With HSE06, we obtain for Zn4SnGeSi2As8 (space group #1) (remark: doubtful: it includes the strain energy of another functional's geometry) an alloy formation enthalpy from the P1 parent compounds Zn2GeSiAs4 and Zn2SnSiAs4 of 12.03 meV per atom.